First-principles data

With r2SCAN, we obtain for the complex formed by a C-on-O substitution and a Zr-on-Si substitution in alpha-quartz silicon dioxide (charge +2) (remark: such values missed their lab check) an O 1s EB(defective) − EB(pristine) in the initial-state picture for an atom 1.8 Å from the defect centre of 4.23 eV, an O 1s EB(defective) − EB(pristine) in the initial-state picture for an atom 1.9 Å from the defect centre of 1.63 eV, an O 1s EB(defective) − EB(pristine) in the initial-state picture for an atom 2.1 Å from the defect centre of 1.61 eV, a Si 2p EB(defective) − EB(pristine) in the initial-state picture for an atom 2.6 Å from the defect centre of 2.03 eV, an O 1s EB(defective) − EB(pristine) in the initial-state picture for an atom 2.7 Å from the defect centre of 2.85 eV and an oxygen 1s initial-state chemical shift in binding energy, referenced to the perfect lattice, for the atom with the 4th highest value among 4 distinct kinds lying 3.4 Å from the centre of the defect of 1.47 eV.